Relaxed structures from a DFT study of a vacancy of O next to a vacancy of Si in ZrSiO4 (I41/amd)

They can include metastable forms, forms that only their symmetry keeps from distorting, and reference structures, such as a clean host or a free molecule. Many lattices were held, and may come from another functional. Learned potentials proposed many of the starting structures, and made any amorphous part.

A supercell with the defect (119 O, 29 Si and 30 Zr atoms, charge -3, net moment 1 μB), relaxed in HSE06:
178
Lattice="-9.9342 3.3114 -8.982 3.3114 9.9342 8.982 9.9342 -3.3114 -8.982" pbc="T T T"
O -0.006 0.447 -16.806
Si 0.003 1.669 -15.731
O -1.206 1.663 -14.656
O 1.226 1.671 -14.658
Zr -3.314 1.471 -14.248
O 3.297 -0.437 -13.808
O 0.001 3.749 -13.135
Zr -0.02 1.641 -12.729
O -4.539 1.649 -12.308
O -2.085 1.649 -12.308
O 2.089 1.667 -12.311
O 2.078 4.964 -11.654
Zr 6.616 -1.643 -11.25
Si -3.312 1.659 -11.249
Si 3.304 1.659 -11.232
Zr 0.004 4.982 -11.219
O 0.01 0.47 -10.808
O -6.624 2.888 -10.8
O -0.001 2.902 -10.787
O 3.308 0.446 -10.152
O -3.308 2.89 -10.176
O 3.296 2.871 -10.15
O 3.314 7.068 -10.15
Si 0.002 1.673 -9.726
Si 6.621 1.653 -9.727
Zr -3.308 4.958 -9.731
Zr 3.343 4.971 -9.742
O 5.393 -1.604 -9.363
O 7.838 -1.604 -9.356
O -5.406 4.964 -9.312
O -1.212 5.017 -9.296
O 1.223 5.019 -9.303
O 5.38 4.959 -9.259
O 5.398 1.656 -8.655
O 1.234 8.291 -8.685
O -1.21 1.665 -8.642
O 1.219 1.66 -8.645
Si 6.611 -1.593 -8.289
Zr -3.316 1.614 -8.244
Zr 3.316 1.654 -8.233
Si -6.623 4.967 -8.235
Si 0.01 5.024 -8.219
Zr 3.295 8.276 -8.226
O 3.313 -0.434 -7.815
O -3.315 3.741 -7.828
O 3.304 3.743 -7.814
O -3.335 6.173 -7.821
O 3.327 6.183 -7.815
O 6.613 -0.407 -7.196
O -6.63 3.751 -7.159
O 0.008 3.764 -7.187
O -6.613 6.183 -7.156
O 6.605 3.742 -7.119
O 0.004 6.222 -7.105
O 6.599 6.183 -7.126
Zr 6.629 1.628 -6.708
Zr -0.002 1.656 -6.734
Si -3.326 4.954 -6.746
Si 3.322 4.964 -6.741
Zr -0.001 8.374 -6.679
O 8.723 1.645 -6.311
O -4.539 1.679 -6.309
O -2.088 1.678 -6.311
O 2.092 1.654 -6.313
O 4.522 1.663 -6.316
O -2.109 8.227 -6.331
O 2.107 8.236 -6.331
O -4.528 8.283 -6.313
O 4.524 8.291 -6.315
O -4.542 4.951 -5.668
O -2.107 4.959 -5.676
O 2.104 4.964 -5.671
O 4.533 4.955 -5.658
O 8.723 4.966 -5.659
Zr -0.001 4.936 -5.293
Si 9.94 1.647 -5.238
Si -3.313 1.667 -5.248
Si 3.31 1.655 -5.236
Zr -6.628 4.966 -5.239
Zr 6.628 4.96 -5.236
Si -3.302 8.271 -5.229
Si 3.299 8.277 -5.229
O 0 9.499 -5.031
O 0.002 0.416 -4.815
O 6.623 0.444 -4.83
O 0.012 2.837 -4.82
O 6.632 2.88 -4.797
O -6.617 7.058 -4.818
O 6.616 7.064 -4.82
O 3.31 0.436 -4.162
O -3.307 2.88 -4.165
O 3.309 2.872 -4.159
O 9.934 2.871 -4.163
O -3.339 7.039 -4.182
O 3.336 7.044 -4.18
O -3.322 9.508 -4.184
O 3.321 9.515 -4.186
Zr 9.935 4.971 -3.761
Si 0.006 1.63 -3.741
Si 6.628 1.638 -3.746
Zr -3.303 4.992 -3.741
Zr 3.304 4.99 -3.743
Si -6.617 8.271 -3.729
Si 6.607 8.281 -3.74
O -5.414 4.959 -3.327
O -1.221 4.99 -3.347
O 1.225 4.989 -3.346
O 5.409 4.959 -3.325
O 7.844 4.973 -3.321
O -1.215 1.636 -2.677
O 1.223 1.636 -2.666
O 5.409 1.654 -2.663
O 7.843 1.656 -2.657
O 5.418 8.284 -2.65
O 7.85 8.282 -2.695
O -1.316 8.246 -2.577
O 1.315 8.248 -2.578
O -5.424 8.274 -2.644
Zr 3.318 1.653 -2.251
Si 0.003 4.97 -2.278
Si 6.623 4.964 -2.246
Zr -3.178 8.278 -2.211
Zr 3.175 8.281 -2.213
O 3.31 3.735 -1.819
O -3.306 3.754 -1.834
O 9.933 3.768 -1.84
O -3.328 6.168 -1.824
O 3.329 6.16 -1.822
O 9.934 6.199 -1.838
O -3.327 10.396 -1.825
O 0.007 3.729 -1.217
O 6.617 3.744 -1.173
O 0.004 6.134 -1.157
O 6.623 6.181 -1.172
O -0.002 10.415 -1.158
Zr -0.002 8.272 -1.07
Zr -0.003 1.669 -0.757
Si 9.934 4.984 -0.752
Zr 6.591 8.279 -0.774
Si 3.318 4.956 -0.744
Si -3.319 11.6 -0.746
O 2.095 1.66 -0.329
O -2.098 8.281 -0.251
O 2.098 8.285 -0.254
O 4.555 8.281 -0.279
O -2.097 4.962 0.331
O 2.106 4.955 0.34
O 4.536 4.957 0.334
O 8.7 4.972 0.297
O -4.536 11.598 0.334
O -2.107 11.599 0.338
Zr 0 5.009 0.739
Zr 6.638 4.961 0.755
Si -3.322 8.269 0.777
Si 3.323 8.281 0.772
O 0.005 2.881 1.149
O 0.006 7.019 1.21
O 6.634 7.058 1.163
O 0 9.546 1.221
O 9.929 7.088 1.692
O 3.333 7.059 1.854
O 3.331 9.5 1.856
Si 0.002 8.278 2.213
Si 6.619 8.277 2.238
Zr 3.32 4.968 2.255
Zr -3.325 11.585 2.252
O 1.231 4.949 2.679
O 1.216 8.274 3.323
O 5.402 8.28 3.316
O 7.829 8.276 3.313
Zr 3.31 8.268 3.746
O 3.308 6.176 4.172
O 0.003 10.378 4.804
Zr 6.638 8.254 5.233
O 2.094 8.276 5.662
O 4.528 8.281 5.656
Si 3.316 8.282 6.737
O 3.318 9.504 7.807
